| compound | system | method | remark | ΔEB(O 1s, initial state) with respect to the pristine-film O average [eV] | initial-state ΔBE(O 1s) vs. the same atom without the defect [eV] |
|---|---|---|---|---|---|
| amorphous In-Ga-O with In:Ga = 2:1 | O atom (bonded to 4 In; 3.24 Å from the defect) at an O vacancy (charge 0; the missing O was bonded to 3 In; nearest metals In at 1.6 Å, In at 1.9 Å, In at 2.3 Å, In at 3.3 Å and In at 3.5 Å) | r²SCAN | not checked against measurements; a learned potential made the glass; with the core hole its sign may differ | 0.38 | -0.22 |
| non-crystalline In–Ga–Zn oxide with [In]:[Ga]:[Zn] = 3:2:1 | O atom (bonded to 1 In, 1 Ga and 1 Zn; to 1 In, 1 Ga and 2 Zn without the defect; 2.74 Å from the defect) at an O vacancy (charge +2; the missing O was bonded to 3 In; nearest metals In at 2.0 Å, In at 2.3 Å, In at 2.4 Å, Ga at 3.1 Å and Ga at 3.4 Å) | r²SCAN | not checked against measurements; a learned potential made the glass; without the cell's charged background, about 0.2 eV higher per unit of positive charge; with the core hole its sign may differ | 0.13 | -0.10 |